Calculated properties

- GeSe2 glass, reaction Ge-Se + NH3 → Ge-NH2 + H-Se of one molecule with one Ge-Se bond, at one 2.35 Å bond picked as typical, with the attacked Ge bonded to 4 Se, and the leaving Se to 2 Ge at an angle of 107° to the bond: transition-state theory on r²SCAN+rVV10 (remark: not checked against measurements; a learned potential made the glass; the highest of 2 saddles; no tunnelling or back reaction) log10 of the prefactor in s⁻¹ (including the zero-point term, 25 °C) 14.7, log10 of the rate constant in s⁻¹ (once the molecule is beside the bond, 400 °C) 3.5, log10 of the rate per bond in s⁻¹ (in equilibrium with the gas at 1 bar, 400 °C) -3.4, log10 of the prefactor in s⁻¹ (including the zero-point term, 400 °C) 13.3, log10 of the rate constant in s⁻¹ (once the molecule is beside the bond, 900 °C) 7.3, log10 of the rate per bond in s⁻¹ (in equilibrium with the gas at 1 bar, 900 °C) 0.4
- amorphous SiO2 with one OH group to six Si (modelled as Si36O75H6), reaction Si-OH + CH3OH → Si-OCH3 + H2O of one molecule with one Si-OH bond, at one 1.61 Å bond picked as typical, with the attacked Si bonded to 4 O, and the leaving O to 1 H and 1 Si at an angle of 127° to the bond: transition-state theory on r²SCAN+rVV10 (remark: not checked against measurements; the glass is a bond-switching model; the highest of 2 saddles; a higher saddle may lie on the way; no tunnelling or back reaction) log10 of the prefactor in s⁻¹ (including the zero-point term, 25 °C) 12.5, log10 of the rate constant in s⁻¹ (once the molecule is beside the bond, 400 °C) 0.2, log10 of the rate per bond in s⁻¹ (in equilibrium with the gas at 1 bar, 400 °C) -4.0, log10 of the prefactor in s⁻¹ (including the zero-point term, 400 °C) 11.7, log10 of the rate constant in s⁻¹ (once the molecule is beside the bond, 900 °C) 4.8, log10 of the rate per bond in s⁻¹ (in equilibrium with the gas at 1 bar, 900 °C) -0.6
- GeSe glass, reaction Ge-Ge + HF → Ge-F + H-Ge of one molecule with one Ge-Ge bond, at one 2.59 Å bond picked for a low transition state, with the attacked Ge bonded to 2 Se and 1 Ge, and the leaving Ge to 3 Se and 1 Ge at angles of 107°, 116° and 122° to the bond: transition-state theory on r²SCAN+rVV10 (remark: not checked against measurements; a learned potential made the glass; no tunnelling or back reaction) log10 of the prefactor in s⁻¹ (including the zero-point term, 900 °C) 13.8
- SiCO glass without hydrogen (carbon content 9 at.%, represented by Si42C10O64), reaction Si-C + CH3OH → Si-OCH3 + H-C of one molecule with one Si-C bond, at one 1.94 Å bond picked for a low transition state, with the attacked Si bonded to 3 O and 1 C, and the leaving C to 4 Si at angles of 106°, 110° and 114° to the bond: transition-state theory on r²SCAN+rVV10 (remark: not checked against measurements; the glass is a bond-switching model; no tunnelling or back reaction) log10 of the prefactor in s⁻¹ (including the zero-point term, 25 °C) 11.6, log10 of the rate constant in s⁻¹ (once the molecule is beside the bond, 400 °C) 4.1, log10 of the rate per bond in s⁻¹ (in equilibrium with the gas at 1 bar, 400 °C) 0.9, log10 of the prefactor in s⁻¹ (including the zero-point term, 400 °C) 11.5, log10 of the rate constant in s⁻¹ (once the molecule is beside the bond, 900 °C) 7.2, log10 of the rate per bond in s⁻¹ (in equilibrium with the gas at 1 bar, 900 °C) 2.1